Calculated properties

tungsten disilicide [I4/mmm], diffusion of interstitial C, rate-limiting transition state for 3D diffusion, C with 4 Si and 4 W neighbors by r2SCAN (remark: rough, from a coarse k-mesh) => defect relaxation volume 5.8 Å³